DFT results

Task: estimate the r2SCAN meta-GGA result for FeAlB (Cmcm, #63).
Answer: formation energy per atom -0.2 eV atom⁻¹

Task: estimate the r2SCANh result for PrSc15In16O48 (R3, #146) (remark: 4f moments left out).
Answer: magnetization M 0.0 μ_B/atom

Task: estimate the r2SCAN meta-GGA result for a neutral missing tin atom (V_Sn) in Ba3Ag4Sn4 (Immm, #71).
Answer: ΔM_tot per vacancy 0.00 μB

Task: estimate the r2SCAN+rVV10 result for V3Te4Se2 (C2/m, #12) (remark: the magnetic order is undecided).
Answer: magnetization M 0.5 μ_B/atom

Q: What does r2SCAN meta-GGA give for Pd7SnP2 (I4/mmm, #139)?
A: The density ρ is 9.89 g cm⁻³, the E_hull (compound itself excluded from the hull) is 16 meV/atom, the cohesive energy per atom is 4.39 eV atom⁻¹ and the DOS at E_F is 0.48 per eV per atom.

Q: What does r2SCAN meta-GGA give for a (10-2)-oriented surface of sodium bromite (NaBrO2) (P21/c, #14)?
A: The ionization potential is 5.4 eV.

Q: What does a search for surface states (r2SCAN+rVV10) give for Ag2HgSiTe4 (I-4, #82) (remark: a learned potential puts a cut that couldn't be used 0.07 J/m² lower)?
A: The computed part of the energy gap E_g taken up by surface states is 0.00 eV, the computed energy by which filled surface states extend into the bandgap is 0.00 eV and the computed in-gap extent of unoccupied surface states below the bulk CBM is 0.00 eV.

Task: estimate the r2SCAN meta-GGA result for U3Ni3Bi4 (I-43d, #220) (remark: the magnetic order is undecided).
Answer: largest atomic magnetic moment 2.21 μB and magnetization 0.00 T